DFT results

rhombohedral SrNiCu2 in #166; MACE-MPA-0 (machine-learned potential); elastic constant C44 14.87 GPa; Poisson's ratio (Voigt–Reuss–Hill average) 0.283; polycrystalline longitudinal sound velocity 4.013 km s⁻¹; shear sound speed (polycrystalline) 2.208 km s⁻¹; θD from the mean sound velocity 270.5 K
trigonal ordered Cs0.5K0.5S0.5Se0.5 in #156; GGA-PBEsol; elastic constant C44 10.24 GPa; Poisson's ratio (Voigt–Reuss–Hill average) 0.288; polycrystalline longitudinal sound velocity 2.900 km s⁻¹; shear sound speed (polycrystalline) 1.583 km s⁻¹; θD from the mean sound velocity 158.8 K